Simulation summary

[HSEsol] Ca-Pt-Ga compound Ca3Pt4Ga4 in I-42m, no. 121, Hg_Ga, 1 in 12: average DOS within approximately ±0.4 eV of the Fermi level = 0.293 states/eV per atom
[HSE06] Ta4NbCN4 in P3m1, no. 156, V_Ta× (site 2 of 4), 40-atom cell: average DOS within approximately ±0.4 eV of the Fermi level = 0.264 states/eV per atom
[HSE06] barium fluoride (Ba2F5) in Ibam, no. 72: average DOS within approximately ±0.4 eV of the Fermi level = 0.292 states/eV per atom, G_VRH = 26.05 GPa, Young's modulus E in the Hill approximation = 67.80 GPa, Poisson's ratio νH in the Hill approximation = 0.302
[rev-vdW-DF2] iridium nickel boride (Ir3NiB3) in R-3, no. 148, Se_B, 16.7% Se: average DOS within approximately ±0.4 eV of the Fermi level = 0.379 states/eV per atom
[rVV10] L11 PtCu in R-3m, no. 166, Au_Pt, 1 in 16: average DOS within approximately ±0.4 eV of the Fermi level = 0.540 states/eV per atom
[HSE06] Cu3PSe4 in P-43m, no. 215: average DOS within approximately ±0.4 eV of the Fermi level = 0.155 states/eV per atom
[AM05] gold copper aluminum sulfide (AuCu2AlS4) in I-42m, no. 121, Cd_Al, 1 in 4: average DOS within approximately ±0.4 eV of the Fermi level = 0.613 states/eV per atom
[HSE06] Sc3P2Bi in P6_3/mmc, no. 194, Ti_Sc (3-fold site), 1 in 18: average DOS within approximately ±0.4 eV of the Fermi level = 0.313 states/eV per atom
[LDA] Zr3Co2Ag in P4/mmm (remark: doubtful: the cells may be in different spin or electronic states, so their differences needn't come from the stated change): average DOS within approximately ±0.4 eV of the Fermi level = 1.089 states/eV per atom
[r2SCAN+SOC] Cu2GeSTe2 in Cm, no. 8, Cu_Ge×, 30-atom cell: average DOS within approximately ±0.4 eV of the Fermi level = 0.426 states/eV per atom
[r2SCAN] Ta-Mo-W compound Ta12MoW5 in P-1, no. 2, close pair: average DOS within approximately ±0.4 eV of the Fermi level = 0.919 states/eV per atom, binding energy Eb of the defect pair (negative for attraction) = 0.002 eV
[rVV10] zirconium titanium selenide (Zr2TiSe6) in P-3m1, no. 164, vanadium-for-Zr substitution, 1 in 8 (remark: doubtful: the moment doesn't fit the electron count, so bands are partly filled on this k-mesh): average DOS within approximately ±0.4 eV of the Fermi level = 0.352 states/eV per atom, spin polarization ratio near the Fermi energy = 24.81 %, total spin moment ms of the cell = 1.213 μB, maximum atom-resolved spin moment = 1.325 μB
[LDA] Ta3SiGe4 in P-43m: average DOS within approximately ±0.4 eV of the Fermi level = 0.778 states/eV per atom
[HSE06] La3Rh2C2N3 in I4/mmm, neutral La vacancy (13-fold site), 50-atom cell: average DOS within approximately ±0.4 eV of the Fermi level = 0.198 states/eV per atom
[PBEsol] barium indium oxide (BaInO3) in Pm-3m, no. 221: average DOS within approximately ±0.4 eV of the Fermi level = 0.881 states/eV per atom
[r2SCAN] Pt3Cu4 in R3: average DOS within approximately ±0.4 eV of the Fermi level = 0.623 states/eV per atom
[vdW-DF3-opt1] hafnium niobium nitride (Hf4NbN4) in I4/m, no. 87, H_i×, 36-atom cell: average DOS within approximately ±0.4 eV of the Fermi level = 0.305 states/eV per atom
[r2SCAN] Si4C3Ge in Pmn21, neutral Si vacancy (next to 3 C), 32-atom cell: average DOS within approximately ±0.4 eV of the Fermi level = 0.108 states/eV per atom
[r2SCAN] CuAl2O4 spinel: average DOS within approximately ±0.4 eV of the Fermi level = 0.426 states/eV per atom, spin polarization ratio near the Fermi energy = -97.04 %, maximum atom-resolved spin moment = 0.672 μB
[r2SCAN] Nb-In compound Nb2In5 in P4/mbm, no. 127: average DOS within approximately ±0.4 eV of the Fermi level = 0.412 states/eV per atom
[optPBE-vdW] Ba8SrPt4 in P-1: average DOS within approximately ±0.4 eV of the Fermi level = 0.689 states/eV per atom
[r2SCAN] titanium boride (Ti3B2) in P4/mbm, no. 127, C_i×, 30-atom cell: average DOS within approximately ±0.4 eV of the Fermi level = 0.821 states/eV per atom
[r2SCAN+SOC] Ge10Si5C in P1, no. 1, V_Ge× (site 4 of 10), 32-atom cell: average DOS within approximately ±0.4 eV of the Fermi level = 0.124 states/eV per atom
[PBEsol+D3(BJ)] Cu2GeTe3 in Fdd2, no. 43, V_Te× (site 3 of 3), 24-atom cell: average DOS within approximately ±0.4 eV of the Fermi level = 0.370 states/eV per atom